bare (001) surface of monoclinic HfO₂, C atom (in C5HF6O2; bonded to 3 F and C; C-F 1.34 to 1.35 Å, C-C 1.51 Å) of reacted hexafluoroacetylacetone (enol) (split into C5HF6O2 (on Hf and O) and H (on O)), adsorbed at an areal density of 0.95/nm²
functional: PBEsol ΔSCF on r2SCAN+rVV10 geometries
remark: not checked against measurements; the surface is metastable, as it has a lower form; other products may be lower
C 1s core-level shift with respect to the C atom of gaseous hexafluoroacetylacetone that is bonded to 3 F and C and lies 1.34, 1.34, 1.34 and 1.52 Å from its heavy neighbours: -2.03 eV

Ag (Fm3̄m), bound vacancy–carbon pair, C coordination: 6 Ag, incl. E_f(vacancy), C source: CH₄, H₂ released
functional: PBEsol on rescaled r2SCAN geometries
remark: not checked against measurements; a site further from the vacancy may bind it more
heat of solution without zero-point correction: 6.03 eV
solution energy including r2SCAN zero-point energy: 5.45 eV

amorphous SiO2 of low density, reaction Si-O + H2 → Si-H + H-O of one molecule with one Si-O bond, at one 1.62 Å bond picked for a low transition state, with the attacked Si bonded to 4 O, and the leaving O to 2 Si at an angle of 129° to the bond
functional: transition-state theory on r2SCAN+rVV10
remark: not checked against measurements; the glass is a bond-switching model; no tunnelling or back reaction
log₁₀ A (pre-exponential factor A in s⁻¹, with zero-point correction, 25 °C): 8.7
log10 rate coefficient (s⁻¹, molecule already at the bond, 400 °C): -7.3
log₁₀ of the pseudo-first-order rate constant per bond in s⁻¹, in equilibrium with gas at 1 bar and 400 °C: -9.3
log₁₀ A (pre-exponential factor A in s⁻¹, with zero-point correction, 400 °C): 8.7
log10 rate coefficient (s⁻¹, molecule already at the bond, 900 °C): -0.6
log₁₀ of the pseudo-first-order rate constant per bond in s⁻¹, in equilibrium with gas at 1 bar and 900 °C: -2.5

4H-SiC, F_C–Ga_Si complex, 4H polytype, charge +1, spin 1/2, on the hexagonal site of Si and the quasi-cubic site of C, about C1 symmetry, nucleus: Si with 4 C at 1.88 to 1.89 Å, 2.91 Å from the atom with the most spin
functional: r2SCAN on HSE06 geometries
remark: this charge is never the stable one; the isotropic part lacks core polarization
²⁹Si isotropic hf coupling (A_xx + A_yy + A_zz)/3: -33.7 MHz
²⁹Si anisotropic HFCC A_aniso (A∥ = A_iso + 2A_aniso): -2.17 MHz

NbSi₂ (niobium silicide) (P6₂22), iron diffusion by exchange with a vacancy, substituting for Nb, as a complex with a vacant Nb site
functional: r2SCAN meta-GGA
remark: not checked against measurements; an upper bound; activation energies built on it missed their lab check
migration barrier in all three dimensions: 4.77 eV
highest saddle-point energy for solute jumps, relative to the most stable solute–vacancy pair: 4.30 eV

Si(100)-(2×1):F with one F per dimer atom, etch step F2(g) → 2 F (together on the site's own Sn), with the surface's Si-Sn parted, and Si-F formed, and Sn-F parted (the first reaction of F2 near the Sn-Si dimer bond of (*Si)2(*SiF)SnF; Sn in place of the reacting Si atom), lateral cell size: 1.18 nm²
functional: r2SCAN+rVV10
remark: its k-points omit Γ, so the gap may be too wide
pre-reaction highest occupied energy level of the slab with respect to vacuum: -6.86 eV
vacuum-referenced lowest unoccupied eigenvalue of the slab prior to the step: -5.47 eV

•Si≡C3 defect near the interface of SiO₂ on polar-face 4H-SiC in model 3, 0.6 Å into the 4H-SiC from interface 1, the Si face, (0001), of 4H-SiC against SiO2, total charge 0, reaction: Si• + H2O → Si-OH + H
functional: HISS
remark: one path at one site in one model; the released atom ends up bonded, not free; the top is that of the reactants' approach, before the bond breaks; not checked against measurements
activation barrier in the forward direction: 0.25 eV
reverse activation energy: 2.85 eV

a single Fe adatom on Ta(110)
functional: RPBE
remark: the same calculation in r2SCAN+rVV10 missed its lab check on metal adatoms; functionals disagree on its spin
adsorption energy relative to the free atom (negative = bound): -4.001 eV

sapphire (Al₂O₃), Mn_Al, net magnetization 3 μB (q = +1), 4 μB (q = 0)
functional: r2SCAN meta-GGA
remark: a lower electronic state was found; such barriers missed their lab check, and real ones can be far lower
activation barrier for capture of an electron at charge +1, Marcus model: 1.98 eV
ΔE_b for hole capture, q = 0 (classical, from potential energy curves along the configuration coordinate): 0.34 eV
Marcus-theory energy barrier to hole capture, initial charge 0: 0.22 eV

amorphous indium gallium zinc oxide with an atomic ratio of In:Ga:Zn = 2:3:1, O atom (bonded to 2 Ga and 2 Zn; to 2 Ga and 1 Zn without the defect; 2.54 Å from the defect) at interstitial H (charge -1; as H on metal; nearest metals Ga at 1.5 Å, Ga at 2.5 Å, Ga at 2.7 Å, In at 2.9 Å and In at 3.2 Å)
functional: LAK on r2SCAN geometries
remark: such values missed their lab check; a learned potential made the glass; usually not the lowest form at this charge
C_Q(¹⁷O): -4.38 MHz

a shorted capacitor of polar (Pca21) HfO2 (001) between Zr-ended ZrB2(0001) electrodes, 8 cation planes thick, AlB2-type ZrB2 strained to fit the film, abrupt single-domain model, polarization counted from cubic fluorite
functional: LDA on r2SCAN+rVV10 geometries
remark: not checked against measurements
out-of-plane E-field in the film (negative if depolarizing): -3.1 MV/cm

Mo interstitial in a-Hf₂Si₂O₅N₂, q = +2, mean over supercells
functional: r2SCAN meta-GGA
remark: a learned potential made the glass
Bader charge of Mo at the start of migration: 1.51 e
net spin moment at the initial site of the migration path: 3 Bohr magnetons
closest-atom distance from Mo at the starting site for migration: 2.10 angstrom
deformation energy of the glass, initial site of the hop: 2.94 eV

bare (1̄11) surface of monoclinic ZrO₂, N atom (bonded to 2 C and Si, and to Zr of the surface) of intact adsorbed SiH2(NEt2)2, adsorbed at an areal density of 0.75/nm²
functional: r2SCAN ΔSCF on r2SCAN+rVV10 geometries
remark: not checked against measurements
N 1s core-level BE shift referenced to N bonded to 2 C and Si in the isolated BDEAS precursor: 0.01 eV
initial-state part of the N 1s shift (relative to N bonded to 2 C and Si in gaseous SiH2(NEt2)2): 1.49 eV
final-state (screening) part of the N 1s shift (relative to N bonded to 2 C and Si in gaseous SiH2(NEt2)2): -1.48 eV

pristine Mo(110) slab, band of the antisymmetric N-C stretch of CH bonded to two C and N (mixed with the rock of CH3 bonded to C; C-C stretch of CH3 bonded to C; one mode per cell) at the reacting site after the step SiH3(NiPr2) → SiH3* + NiPr2*, slab model with a cell area of 1.1 nm²
functional: r2SCAN+rVV10
remark: such values missed their lab check in r2SCAN+rVV10; the product may have lower forms
harmonic vibrational wavenumber ν̃: 953 cm⁻¹
harmonic frequency with H replaced by D: 786 cm⁻¹

amorphous In-Ga-Zn oxide (In:Ga:Zn = 1:1:2), O atom (bonded to 1 In and 3 Zn; 2.66 Å from the defect) at interstitial H (charge +1; as a hydroxyl; nearest metals Ga at 2.5 Å, In at 2.7 Å, Zn at 2.7 Å, Zn at 2.7 Å and Zn at 2.9 Å)
functional: r2SCAN meta-GGA
remark: not checked against measurements; a learned potential made the glass; without the cell's charged background, about 0.2 eV higher per unit of positive charge; with the core hole its sign may differ
initial-state O 1s binding energy relative to the average for oxygen in the defect-free film: 0.45 eV
defect-induced initial-state shift in the O 1s binding energy of the same atom: 0.56 eV

GaN (gallium nitride), Ca_Ga–V_Ga complex, net magnetization 2 μB (q = -2), 1 μB (q = -3)
functional: HISS
remark: one charge is never the lowest (negative U); the pair isn't bound at some charges; such values missed their lab check
Franck–Condon relaxation energy in charge state -2 after a vertical transition from charge state -3: 0.69 eV
Huang-Rhys parameter for charge state -2, from the relaxed geometry of charge state -3: 16
effective harmonic phonon energy of the q = -2 potential energy curve in the -2/-3 configuration coordinate diagram: 38 meV
Franck–Condon relaxation energy in charge state -3 after a vertical transition from charge state -2: 0.73 eV
Huang-Rhys parameter for charge state -3, from the relaxed geometry of charge state -2: 16
effective harmonic phonon energy of the q = -3 potential energy curve in the -2/-3 configuration coordinate diagram: 41 meV

AlN (aluminum nitride), vanadium replacing aluminum, net magnetization 2 μB (q = 0), 3 μB (q = -1)
functional: HSE06 hybrid DFT
remark: such values missed their lab check
luminescence band width at 0 K for capture of a hole by the defect with charge -1: 0.62 eV

rutile GeO₂ (P42/mnm) with H/(H+O) = 3.12% (2.2×10²¹ cm⁻³), periodic dopants in the neutral charge state, lattice vectors of the r2SCAN-relaxed undoped host, spin-orbit effects omitted
functional: LAK on r2SCAN geometries
remark: not checked against measurements; its carriers are neither clearly free nor bound
ΔE_V on doping (host-core aligned): -0.096 eV
retained spectral weight at the valence band maximum (VBM): 94 %
fraction of the valence band edge state on hydrogen: 0.0 %
change in CBM energy due to doping, with the host atom cores as reference: 0.328 eV
remaining spectral weight at the bottom of the conduction band: 93 %
atom-projected weight of H at the conduction band edge E_C: 2.1 %

amorphous indium gallium zinc oxide with an atomic ratio of In:Ga:Zn = 1:2:1, In atom (bonded to 6 O; 3.97 Å from the defect) at an O vacancy (charge +2; the missing O was bonded to 2 Ga and 2 Zn; nearest metals Ga at 2.1 Å, Zn at 2.2 Å, Zn at 2.5 Å, Ga at 2.6 Å and Ga at 3.4 Å)
functional: HSE06 on r2SCAN geometries
remark: such values missed their lab check, which had only other elements; a learned potential made the glass
¹¹⁵In quadrupolar coupling constant C_Q: 280 MHz

the reaction (CH3)2NNH2* → N(CH3)2* + NH2* on Ru(0001) precovered with 1.9 chd per nm², 1.59 nm² cell, chd: 1,3-cyclohexadiene
functional: harmonic transition-state theory on rev-vdW-DF2
remark: this method missed its lab check on clean surfaces' barriers; any barrier to entering the layer is left out; may be too fast, as any rise to the separated fragments isn't counted
log10 of the unblocked reaction probability per gas-surface encounter at 300 °C (no blocking by the layer): 0.0

Cu (Fm3̄m), atomic I adsorbate on the (111)-oriented surface, stepped (557) surface, unreconstructed, close-packed {100}-faceted steps, 12.4 Å terraces, I adsorbed every 7.6 Å along the step, coordinated to 2 Cu at its edge, 2 at its base and 1 in the terrace
functional: DFT (PBEsol)
height h above the ideal (unrelaxed) step edge: 0.44 angstrom
lateral offset from the unrelaxed step edge toward the lower terrace: 2.15 angstrom
minimum I-Cu distance: 2.63 angstrom

transition state of the gas-phase abstraction Pt(acac)2 + NH2 → Pt(CH3C(O)CHC(CH2)O)(acac) + NH3, doublet path; acac: acetylacetonate
functional: ωB97X-D3(BJ)
bond-breaking C···H distance: 1.29 angstrom
Mayer bond order (MBO) of the C–H bond being broken: 0.59
N-H distance (forming bond): 1.30 angstrom
Mayer bond order of the incipient N···H bond: 0.48

an adlayer of atomic P on Al-terminated NiAl(100), 1.0 nm² cell
functional: rev-vdW-DF2
remark: at best metastable in rev-vdW-DF2
φ (coverage 16.1 nm⁻²): 4.79 eV
mean Bader charge per adsorbate at 16.1 per nm²: -0.42 e

substitutional Co on a Ti site at the C54 TiSi₂(001)/Si-terminated 3C-SiC(111) coincidence interface, solute coverage of one atom per 0.59 nm², surface unit cells matched 3:7, relative rotation 10.7°, 1.6% and 1% strain on SiC, a < b < c setting
functional: RPBE
remark: the same calculation in r2SCAN missed its lab check; an idealized interface, with no sites tried inside the SiC
solute-induced change in the work of separation per solute atom in the Rice-Wang model, solute on the TiSi₂ side after fracture (negative = embrittling): -0.15 eV